Within DD-r2SCAN, a missing titanium atom (v_Ti) in rutile TiO2 in P42/mnm (net spin 0 μB at charge -2 and 1 μB at charge -3, in a metastable form at charge -3) (remark: one charge is never the lowest (negative U); depends on the cell's size; such values missed their lab check) is found to have a reorganization energy in charge state -2, from the optimized geometry of charge state -3 of 0.86 eV, a Huang–Rhys factor on the q = -2 potential energy surface, starting from the q = -3 structure of 14, an effective vibrational energy ħΩ of the charge -2 state along the -2/-3 configuration coordinate of 55 meV, a reorganization energy in charge state -3, from the optimized geometry of charge state -2 of 0.45 eV, a Huang–Rhys factor on the q = -3 potential energy surface, starting from the q = -2 structure of 6.7 and an effective vibrational energy ħΩ of the charge -3 state along the -2/-3 configuration coordinate of 47 meV.

Within DD-PBE0 on HSE06 geometries, the silicon-silicon pair (Si_C–Si_C) in 4H-SiC (4H polytype, charge +1, spin 1/2, on the hexagonal site of C and the hexagonal site of C, about Cs symmetry, nucleus: Si with 4 Si at 2.17 to 2.22 Å, part of the defect and with the most spin, mean of 2 alike) (remark: the isotropic part lacks core polarization) is found to have an isotropic ²⁹Si hyperfine parameter A_iso of -26.2 MHz and a b(²⁹Si) (A∥ = a + 2b) of -26.8 MHz.

the reaction Co(Me-amd)2* → Co(CH3NC(CH3)NCH2)(Me-amd)* + H* on Co/Si-terminated CoSi(100) precovered with 2.6 Me-amd per nm² (1.56 nm² cell, Me-amd: N,N'-dimethylacetamidinate) was studied in harmonic transition-state theory on RPBE//rev-vdW-DF2 (remark: the surface itself rearranges; the layer rearranges into a higher form than its reference, and a lower one may exist; may be too fast, as any rise to the separated fragments isn't counted; the reactant is unbound in this method, so this means little), where its log10 k_f(200 °C) in s⁻¹ equals 13.0, its log10 k_f(300 °C) in s⁻¹ equals 13.1 and its log10 k_f(400 °C) in s⁻¹ equals 13.1.

Within r²SCAN, an O atom (bonded to 1 In and 3 Zn; to 1 In and 4 Zn without the defect; 1.76 Å from the defect) at interstitial H (charge -1; as a hydroxyl; nearest metals Zn at 2.3 Å, Zn at 2.4 Å, Zn at 2.5 Å, Zn at 2.5 Å and Zn at 2.5 Å) in a-In-Zn-O (cation ratio In:Zn = 1:3) (remark: not checked against measurements; a learned potential made the glass; it may ionize in a larger cell; metals trap two of the electrons, and in HSE06 such forms are almost never as stable as charge +1; without the cell's charged background, about 0.2 eV higher per unit of positive charge; with the core hole its sign may differ) is found to have an O 1s binding energy shift in the initial-state approximation, relative to the O mean in the pristine film of 0.17 eV and an initial-state O 1s core-level binding energy shift relative to the same atom in the defect-free structure of 0.03 eV.

Within RPBE//rev-vdW-DF2, the reaction Si2H6* → SiH3SiH2* + H* on Si-terminated NbSi2(10-12) precovered with 3.9 N(CH3)2 per nm² (1.53 nm² cell) (remark: the layer rearranges into a higher form than its reference, and a lower one may exist) is found to have a transition-state level on the energy profile, with the gas-phase reactant as zero of 1.04 eV and a transition-state energy relative to that on the clean surface, both referenced to the gas phase of 1.16 eV.

Decohesion at a (100) layer of phosphorus atoms substituting for molybdenum in Mo in Im-3m (2.52 P per nm² or 1 per 4 primitive cells of the plane, neutral cell, cut between atomic planes 1.58 Å apart) was studied in r²SCAN (remark: r2SCAN probably overstates the clean faces' magnetism), where its maximum atomic moment m_max at a rigid cleavage opening of 2.2 Å equals 0.62 μ_B and its maximum local magnetic moment at large rigid separation equals 0.71 μ_B.

The etch step (*Si)2(*SiI)SiI + H2O(g) → (*Si)2(*SiI)Si(OH) + HI(g) (H2O replacing I) on Si(100)(2×1) with two I atoms per dimer (one on each Si) (1.18 nm² cell) was studied in RPBE//r2SCAN+rVV10 (remark: not checked against measurements; includes the strain of a crowded layer), where its energy change on adsorption of the intact reactant (negative if bound) equals 0.05 eV, its E(separated products) − E(separated reactants) equals -0.40 eV, its E(adsorbed products) − E(separated reactants) equals -0.36 eV and its desorption energy of the gas-phase product equals -0.04 eV.

Gold incorporated on the magnesium sublattice (Au_Mg) in periclase (MgO) (charge 0, spin 1/2, about D4h symmetry, nucleus: O with 5 Mg at 1.93 to 2.10 Å and 1 Au at 2.36 Å, 2.36 Å from the atom with the most spin, mean of 2 alike) was studied in HSE, where its ¹⁷O hyperfine coupling (A_xx + A_yy + A_zz)/3 equals 10.5 MHz, its A_dip(¹⁷O) (A∥ = A_iso + 2A_dip) equals 1.20 MHz, its ¹⁷O quadrupolar coupling constant C_Q equals 0.10 MHz, its ∫(ρ↑ − ρ↓) dV over the atom's Voronoi cell equals -0.013 electrons, its s contribution to the site's PAW-sphere spin magnetisation equals -0.001 electrons and its site-projected net spin of p character (PAW sphere) equals -0.010 electrons.

Nickel diffusing by the vacancy mechanism in Ru2Al3 in I4/mmm (on Ru's site, paired with a vacancy of Ru, rich limits set by the pure elements or spontaneous vacancies, ignoring other compounds) was studied in r²SCAN (remark: this method missed its lab check; an upper bound; diffusion in real samples may be far faster), where its diffusion activation energy at the equilibrium vacancy concentration under Ru-rich conditions equals 5.73 eV and its diffusion activation energy at the equilibrium vacancy concentration under Al-rich conditions equals 3.82 eV.

The nitrogen-molybdenum pair (N_O–Mo_In) in bixbyite In2O3 (charge +2, on the In site with 6 O at 2.13 to 2.23 Å, atom: N with 1 Mo at 1.75 Å and 3 In at 2.36 to 2.45 Å, part of the defect) was studied in r2SCAN ΔSCF (remark: such values missed their lab check), where its N 1s core-level binding energy shift relative to substitutional N on the O site in charge state -1 equals 2.64 eV, its initial-state contribution to the N 1s core-level shift relative to substitutional N on the O site in charge state -1 equals 2.58 eV and its core-hole screening contribution to the N 1s binding-energy shift with respect to substitutional N_O with charge -1 equals 0.06 eV.

Within rev-vdW-DF2 with HSE06 band edges, Ba on In's site in InAl7N8 in Cm (an ordered alloy, with the pure elements as reservoirs) (remark: not converged with the cell's size; not checked against measurements) is found to have a defect formation enthalpy with the Fermi energy at midgap of 3.49 eV and a favored charge state for the Fermi level at the gap center of -1 e.

Al on Y's site next to F on O's site in cubic Y2O3 in Ia-3 (charge -1, C1 symmetry, local vibrational mode: the 2nd highest of 2) was studied in HSE06 at r2SCAN's lattice (remark: its lab check passed, but had no case like this; the structure may be metastable in r2SCAN; may lie within the host's longitudinal optical band), where its harmonic vibrational frequency equals 648 cm^-1.

Within r2SCAN on PBEsol geometries, rhenium atoms randomly occupying ruthenium lattice sites in Ru in P63/mmc (25.0 per 100 lattice sites) is found to have a N(E_F) of 0.75 states/(eV atom).

Within DD-PBE0 on r2SCAN geometries, an extra W atom in amorphous Zr2Al2O7 (charge +5, mean over cells) (remark: not checked against measurements; a learned potential made the glass; a saddle is unconfirmed; a lower path may be missing) is found to have an energy barrier to migrate 10 Å from the most stable site of 8.10 eV.

InP (F-43m) at 6.25% N occupancy of the P site (1.2×10²¹ N atoms per cm³) (periodic array of neutral dopants, at the undoped r2SCAN+rVV10 lattice, no spin-orbit coupling) was studied in TASK on r2SCAN geometries (remark: the same calculation in HSE06 missed its lab check), where its calculated doped-minus-undoped band gap difference using the host-like band edges equals -0.653 eV.

The reaction O-Al(OiPr)2* + H2O → O-Al(OH)(OiPr)* + iPrOH (co-reactant's ligand exchange; following O-H* + Al(OiPr)3 → O-Al(OiPr)2* + iPrOH; the grafted Al is bonded to one O and one OH of the surface) on SiO2(101) (α-cristobalite, 4.9 single silanols/nm²) (1.63 nm² cell) was studied in r2SCAN+rVV10, where its lower bound on the magnitude of the unstable-mode frequency at the transition state equals 612 cm^-1.

an O vacancy filled by one H in amorphous In-Ga-Zn oxide, In:Ga:Zn atomic ratio 4:2:3 (mean over sites) was studied in HISS + transition-state theory with r2SCAN prefactors (remark: a learned potential made the glass; not checked against measurements; in r2SCAN it would probably ionise first at some sites), where its log10(rate/s⁻¹) at T = 100 °C, metal-bound H hopping to another metal by the lowest-barrier path, charge +1 equals -11.1, its log10(rate/s⁻¹) at T = 250 °C, metal-bound H hopping to another metal by the lowest-barrier path, charge +1 equals -4.1 and its log10(rate/s⁻¹) at T = 400 °C, metal-bound H hopping to another metal by the lowest-barrier path, charge +1 equals -0.3.

The aluminum-aluminum pair (Al_Zn–Al_Zn) in zinc-blende ZnTe (charge 0, Cs symmetry, local vibrational mode: the 2nd highest of 5) was studied in r²SCAN, where its mode kinetic energy fraction on one of the two defect Al atoms equals 0.89, its mode KE fraction on one Te at 2.66 Å from defect Al (higher of 2 values) equals 0.05, its fraction of the mode's kinetic energy on a Te atom 2.66 Å from the defect's Al atom (smaller fraction of 2 such atoms) equals 0.05 and its vibration angle from a ⟨110⟩ direction for one of the two defect Al atoms equals 0 degrees.

Within PBEsol at r2SCAN's lattice, the fluorine-boron pair (F_i–B_Ga) in wurtzite GaN (charge 0, C1 but nearly Cs symmetry) is found to have a bond length r(B–F) in the defect centre of 1.395 Å.

A Ga atom (bonded to 4 O; 2.70 Å from the defect) at interstitial H (charge +1; as a hydroxyl; nearest metals In at 2.3 Å, Ga at 2.4 Å, Ga at 2.7 Å, In at 3.0 Å and In at 3.2 Å) in a-In-Ga-O (cation ratio In:Ga = 2:1) was studied in r²SCAN (remark: not checked against measurements; a learned potential made the glass; without the cell's charged background, about 0.2 eV higher per unit of positive charge; with the core hole its sign may differ), where its Ga 1s binding energy shift in the initial-state approximation, relative to the Ga mean in the pristine film equals 0.03 eV and its initial-state Ga 1s core-level binding energy shift relative to the same atom in the defect-free structure equals 0.01 eV.

Within harmonic transition-state theory on r2SCAN+rVV10//rev-vdW-DF2, the decomposition of adsorbed HCN to adsorbed CH and adsorbed N on silicon-terminated tetragonal WSi2(112) with 12.1 preadsorbed nitrogen atoms per square nanometer (1.24 nm² cell) (remark: the same calculation in rev-vdW-DF2 missed its lab check on clean surfaces' barriers; the layer has a lower arrangement that the search missed; the barrier may be too high, as the path starts above the reactants' lowest state; the saddle has no imaginary mode on a rigid slab; the surface itself rearranges; counts from the reactant's rearranged layer; the top may be too high, as its layer is in a higher form than the reactant's; may include a further rebuilding of the surface; a lower path, on which other bonds change too, may exist; the barrier may be too low, as DFT didn't follow the whole path; any barrier to entering the layer is left out) is found to have a log10(reaction probability per collision from the gas) at 300 °C, site blocking by the layer ignored of -0.3.

Within HSE06 on r2SCAN geometries, heavily doped SiGe (F-43m) with 3.12% substitution of Ge by O ([O] = 7.3×10²⁰ cm⁻³) (ordered alloy, periodic array of neutral dopants, at the undoped r2SCAN lattice, site symmetry mm2, no spin-orbit coupling) (remark: not checked against measurements) is found to have a calculated center of gravity of the in-gap impurity band relative to the valence-band maximum of 0.77 eV, a calculated in-gap impurity band minimum (energy above the VBM) of 0.54 eV, a calculated in-gap impurity band top (VBM = 0) of 1.04 eV, an occupied fraction of the impurity-derived gap states of 0.0 %, a proportion of the impurity-induced gap states residing on oxygen of 2 % and a proportion of the impurity-induced gap states on the oxygen atom's nearest neighbours of 42 %.

Within r2SCAN+rVV10//rev-vdW-DF2, decomposition of Si3H8* to SiH3SiH2* + SiH3* on C54-structured TiSi2(111) with Si termination and a precoverage of 3.7 N(CH3)2/nm² (1.36 nm² cell) (remark: the same calculation in rev-vdW-DF2 missed its lab check on clean surfaces' barriers; the layer rearranges into a higher form than its reference, and a lower one may exist; a lower path, on which other bonds change too, may exist; any barrier to entering the layer is left out) is found to have a transition-state level on the energy profile, with the gas-phase reactant as zero of 0.99 eV.

An O atom (of a hydroxyl; neighbours In at 2.10 Å (which has 5 O), Zn at 2.24 Å (4 O), In at 2.28 Å (6 O); H at 0.975 Å; 0.97 Å from the defect) at interstitial H (charge -1; as a hydroxyl; nearest metals Ga at 2.5 Å, In at 2.6 Å, In at 2.7 Å, Zn at 2.8 Å and In at 2.8 Å) in amorphous In-Ga-Zn oxide (In:Ga:Zn = 3:1:1) was studied in HSE06 ΔSCF on r2SCAN geometries (remark: a learned potential made the glass; it may ionize in a larger cell; metals trap two of the electrons, and in HSE06 such forms are almost never as stable as charge +1; without the cell's charged background, about 0.2 eV higher per unit of positive charge), where its E_B(O 1s) − ⟨E_B(O 1s, defect-free film)⟩ equals 0.91 eV.